DFT results

According to DFT (LDA), Ag₂TlBiCl₆ (space group R3) has a computed largest eigenvalue gap in the neighborhood of the Fermi level of 2.222 eV and a computed HOMO-LUMO gap of 2.222 eV.

At the HISS level, ordered K₀.₆Na₀.₄I (space group Immm) shows a computed largest eigenvalue gap in the neighborhood of the Fermi level of 5.096 eV and a computed HOMO-LUMO gap of 5.096 eV.

At the HSE12 level, W₂VReS₈ (space group Pmm2) shows a computed largest eigenvalue gap in the neighborhood of the Fermi level of 1.124 eV and a computed HOMO-LUMO gap of 1.124 eV.

At the DFT (PBEsol) level, Ir substituting for Cd in Cd2SnO4 (space group Pbam) (1 in 8) shows a computed largest eigenvalue gap in the neighborhood of the Fermi level of 0.440 eV and a computed HOMO-LUMO gap of 0.000 eV.